Formula, Symmetry, Functional, "Normalized volume derivative of the magnetic moment, (V/M)(dM/dV)", Bulk modulus [GPa]
Y5Ru2Pt, I4/mcm, r²SCAN, 7.10, 72.1
Ba3NiSn2O9, P-3m1, r²SCAN+U, 6.15, 111